Mg3Se4 (P-421m)
functional: r2SCAN+rVV10
calculated bandgap energy: 2.05 eV

Al2Si2O7 (C2/m, no. 12)
functional: r2SCAN meta-GGA
calculated density: 3.43 g cm⁻³
signed distance to the hull of all other phases (positive above): 81 meV per atom
cohesive energy (E_coh): 6.38 eV/atom
expt.: Al2Si2O7 (metakaolinite): density 2.6 g/cm³ (298 K)

Os8Hf7Lu (Pm-3m, no. 221)
functional: r2SCAN meta-GGA
calculated density: 17.77 g cm⁻³
signed distance to the hull of all other phases (positive above): -1 meV per atom
cohesive energy (E_coh): 7.84 eV/atom
electronic density of states at the Fermi level N(E_F): 0.15 per eV per atom

Al4Ni2Li (R-3m, no. 166), wavelength: 800, thickness: 10
functional: PBEsol, for the best-conducting or the mean polarisation
lowest plasmon energy for the electric field along the most conductive direction or averaged over directions: 1.92 eV

Ag2In2Te3S (C2)
functional: perturbation theory (r2SCAN)
ε_∞ (AMSET input): 9.0

CuBaO2 (Cmcm, no. 63)
functional: r2SCAN+U
calculated density: 5.96 g cm⁻³
signed distance to the hull of all other phases (positive above): 11 meV per atom

WNb3PbRbO12 (R3m, no. 160)
functional: G₀W₀@r2SCAN (with r2SCAN's spin-orbit coupling added)
calculated spin-orbit-corrected G0W0 minimum direct gap: 3.75 eV
calculated offset of the smallest direct gap above the band gap in G0W0 with SOC: 0.02 eV

Pd4Cu2AgH3 (I4mm)
functional: r2SCAN+rVV10
compression modulus: 167 GPa

2H beta-GaSe
functional: r2SCAN with independent particles and HSE06's gap
difference in optical absorption threshold between polarizations: 1.30 eV
independent-particle electronic dielectric constant: 7.46
theoretical maximum solar cell efficiency for a film 500 nm thick: 20.4 %
α(589 nm): 1.24 per μm
expt.: electronic permittivity 5.76 (hexagonal, along c)

SnBe2GeP4 (I-4, no. 82)
functional: HSE06 hybrid DFT
calculated bandgap energy: 1.61 eV

Sr2HfNbO6 (C2/m)
functional: r2SCAN meta-GGA
remark: the magnetic order is undecided
maximum local moment m_max: 0.26 Bohr magnetons
J_s: 0.00 T
abs((N_↑ − N_↓)/(N_↑ + N_↓)) at E_F: 0.00 %
energy gain of the FM state over the most stable alternative spin configuration: -11.5 meV per magnetic atom

SnAs (Pnnm, no. 58)
functional: r2SCAN+rVV10
modulus of rigidity (G): 20 GPa
Young's modulus: 50 GPa

B2AsP (I-42d, no. 122)
functional: r2SCAN meta-GGA
volume: 12.6 Å³ per atom

PtTe2 (P-3m1, no. 164), spin-orbit: if heavy
functional: the Boltzmann equation for a metal (on r2SCAN's electron-phonon coupling, with PBEsol's spin-orbit correction)
phonon contribution to the electrical resistivity at 300 K at the r2SCAN level, with any spin-orbit coupling (SOC) correction included: 38.22 uOhm cm
ρ_ph(300 K) along the best-conducting direction (r2SCAN, SOC-corrected where applicable): 38.10 uOhm cm
maximum-to-minimum directional resistivity ratio from r2SCAN with any spin-orbit coupling correction: 1.00
electron MFP at 300 K (r²SCAN, incl. SOC correction if any): 7.5 nm
electron transport relaxation time τ_tr at 300 K (Drude model, r2SCAN, incl. any SOC correction): 11.2 fs
r2SCAN resistivity of a square wire of width 8 nm at 300 K, including any spin-orbit correction: 67.3 uOhm cm

BeCu2SiS4 (I-42m, no. 121)
functional: r2SCAN meta-GGA
calculated density: 3.66 g cm⁻³
cohesive energy (E_coh): 4.21 eV/atom

BiAl2Sb (I-42d, no. 122)
functional: r2SCAN+rVV10
volume: 30.5 Å³ per atom

Te3Se3 (Cm, no. 8), (13-1) face
functional: r2SCAN+rVV10
surface energy per unit area: 0.07 J m-2

La2Ti3O9 (P21/m), gap: own, wavelength: 589, thickness: 500
functional: r2SCAN with independent particles and r2SCANh's gap, at 589 nm
refractive index n at 589 nm (below the direct band gap): 2.38
birefringence at 589 nm (if below the direct band gap): 0.095

MnCd2In4Pb2 (Cmmm)
functional: r2SCAN meta-GGA
volume: 25.6 Å³ per atom

Pd2TiSrSb2 (I-42d, no. 122), temperature: 300
functional: Boltzmann equation in PET-MAD, on a structure that the potential relaxed and DFT didn't
ratio of coherences' conductivity κ_C to total lattice thermal conductivity at 300 K (Boltzmann equation, machine-learned force field): 33.00 %
Γ_4ph/Γ_total of heat-carrying modes (300 K, BTE, ML potential): 11.0 %
κ-weighted median phonon MFP (MLIP, BTE, 300 K): 4.4 nm
κ_lat (a axis, 300 K, MLIP-BTE): 0.62 W/m-K
bb component of the lattice thermal conductivity tensor at 300 K (BTE with MLIP force constants): 0.62 W/m-K
lattice thermal conductivity κ_L in the c direction at 300 K from the phonon BTE with a machine learning interatomic potential: 0.75 W/m-K

ReTcB4 (Pmmn), (101) surface
functional: r2SCAN meta-GGA
WF: 4.64 eV

stannite-type CdCu2SiTe4, temperature: 300, bands: hse06, carriers: holes, doping: 19
functional: AMSET without the carriers' screening of phonons (r2SCAN's bands fitted to HSE06's, with spin-orbit coupling)
AMSET hole drift mobility at T = 300 K: 183 cm2/V·s
μ_h (AMSET, 300 K, second-best axis): 168 cm2/V·s
relative contribution of polar optical phonons to hole scattering in the pure crystal at 300 K: 92 %
intrinsic hole–polar-phonon scattering rate at 300 K: 20.8 per ps
μ_h (p = 10¹⁹ cm⁻³, 300 K, AMSET): 107 cm2/V·s
AMSET-predicted p-type electrical conductivity at a carrier density of 10¹⁹ cm⁻³ and T = 300 K: 172 S/cm

Bi4As4O11S (Pc, no. 7)
functional: r2SCAN, of the electrons alone, at long wavelengths
optical refractive index: 2.327
birefringence magnitude: 0.125

Dy4MgScAlZrO12 (P-1)
functional: r2SCAN+rVV10
remark: 4f moments left out
total magnetic moment per atom: 0.00 μ_B/atom

WBe2SiN4 (R3m, no. 160)
functional: r2SCAN meta-GGA
volume: 8.7 Å³ per atom

Al4Y2Ba6O15 (P2/c, no. 13)
functional: r2SCAN meta-GGA
calculated density: 5.27 g cm⁻³
signed distance to the hull of all other phases (positive above): -16 meV per atom
cohesive energy (E_coh): 6.19 eV/atom
expt.: Al4Y2Ba6O15 (monoclinic): density 5.281 g/cm³ (X-ray density)

Mn2NiCdO6 (R3, no. 146), (0001) face
functional: r2SCAN meta-GGA
surface energy per unit area: 0.76 J m-2

Ni3MnTi2Sb3 (Amm2, no. 38)
functional: r2SCAN meta-GGA
calculated density: 7.85 g cm⁻³
signed distance to the hull of all other phases (positive above): 213 meV per atom
cohesive energy (E_coh): 4.14 eV/atom
electronic density of states at the Fermi level N(E_F): 0.56 per eV per atom

ZnSeO3 (Pnma, no. 62)
functional: HSE06 hybrid DFT
calculated min. direct gap: 5.38 eV
calculated electronic band gap E_g with SOC included: 5.18 eV

Al3CuDy (I4mm, no. 107)
functional: r2SCAN meta-GGA
minimum over directions of the r2SCAN phonon-limited resistivity ρ at 300 K: 10.15 uOhm cm
ρ_max/ρ_min over crystal directions in r2SCAN: 1.86
electrical resistivity due to phonon scattering at 77 K, calculated with Ziman's formula and the r2SCAN functional: 1.84 uOhm cm
phonon-limited (1/ρ)(dρ/dT) at T = 300 K from r2SCAN: 0.374 % per K
electron transport lifetime τ_tr at 300 K (Drude model, r2SCAN): 18.3 fs
r2SCAN plasma frequency: 4.72 eV

La2TaNbO8 (Cm)
functional: r2SCAN meta-GGA
calculated density: 6.88 g cm⁻³
signed distance to the hull of all other phases (positive above): 19 meV per atom
cohesive energy (E_coh): 7.20 eV/atom

In2MgGeN4 (I-4, no. 82)
functional: r2SCAN+rVV10
volume: 13.4 Å³ per atom